First-principles data

| crystal | system | theory | remark | longitudinal sound speed along c at open circuit [km/s] |
|---|---|---|---|---|
| zirconium-doped wurtzite GaN (12.5% of the cation sites) with 4.17% compensating cation vacancies | stress-free, one quasi-random Ga40Zr6N48 cell | DFT-HSE06 | not checked against measurements | 7.15 |
| w-AlN with 50% Sc on the cation sublattice, ordered as complete columns parallel to c | stress-free, Al24Sc24N48 cell | r2SCAN+rVV10 | - | 8.04 |
| wurtzite AlN with 8.33% Mg and 8.33% Si on the cation sublattice | stress-free, one quasi-random Al40Mg4Si4N48 cell | DFT-r2SCAN | - | 10.93 |
| wurtzite AlN with 12.5% Zn and 12.5% Ge on the cation sublattice | stress-free, one quasi-random Al36Zn6Ge6N48 cell | r2SCAN+rVV10 | - | 9.91 |
| Gd-doped wurtzite Al0.67Sc0.33N with Gd on 16.7% of cation sites | stress-free, one quasi-random Al24Sc16Gd8N48 cell | DFT (LDA) | - | 7.00 |
| wurtzite GaN with Zn on 8.33% of the cation sites and Ti on 8.33% of the cation sites | stress-free, one quasi-random Ga40Zn4Ti4N48 cell | DFT-HSE06 | not checked against measurements | 7.83 |
| Be-doped wurtzite ZnO with Be on 8.33% of cation sites | (0001) film at -2% biaxial strain, one quasi-random Zn44Be4O48 cell | DFT-r2SCAN | not checked against measurements | 7.02 |
| wurtzite Al0.83Sc0.17N with O on 6.25% of the anion sites and compensating vacancies on 2.08% of the cation sites | stress-free, one quasi-random Al39Sc8N45O3 cell | DFT-PBEsol | - | 9.33 |
| wurtzite AlN with Nd on 16.7% of the cation sites | stress-free, one quasi-random Al40Nd8N48 cell | r2SCAN+rVV10 | - | 8.72 |
| wurtzite AlN with 12.5% Zn and 12.5% Si on the cation sublattice | stress-free, one quasi-random Al36Zn6Si6N48 cell | DFT (LDA) | - | 10.31 |
| wurtzite Al0.75Sc0.25N with 8.33% Mg and 8.33% Zr on the cation sublattice | stress-free, one quasi-random Al28Sc12Zr4Mg4N48 cell | DFT-HSE06 | - | 8.36 |
| wurtzite GaN with 8.33% Mg and 8.33% Hf on the cation sublattice | (0001) film at 0% biaxial strain, one quasi-random Ga40Mg4Hf4N48 cell | DFT (LDA) | not checked against measurements | 7.27 |
| wurtzite AlN with 8.33% Zn and 8.33% Ti on the cation sublattice | (0001) film at -1% biaxial strain, one quasi-random Al40Zn4Ti4N48 cell | DFT (LDA) | not checked against measurements | 10.06 |
| wurtzite Al0.75Sc0.25N with 4.17% Ca and 4.17% Zr on the cation sublattice | stress-free, one quasi-random Al32Sc12Zr2Ca2N48 cell | DFT-PBEsol | - | 8.50 |
| charge-compensated wurtzite Ga0.75Sc0.25N with 2.08% of the cation sites and 2.08% of the N sites vacant | stress-free, one quasi-random Ga35Sc12N47 cell | DFT-PBEsol | not checked against measurements | 7.00 |
| wurtzite Al0.67Sc0.33N with 2.08% Ca and 2.08% Ti on the cation sublattice | stress-free, one quasi-random Al30Sc16TiCaN48 cell | DFT-HSE06 | - | 8.65 |
| In-doped wurtzite GaN with In on 33.3% of cation sites | (0001) film at +3% biaxial strain, one quasi-random Ga32In16N48 cell | DFT (LDA) | not checked against measurements | 6.78 |
| Yb-doped wurtzite GaN with Yb on 16.7% of cation sites | stress-free, one quasi-random Ga40Yb8N48 cell | DFT (LDA) | not checked against measurements | 6.61 |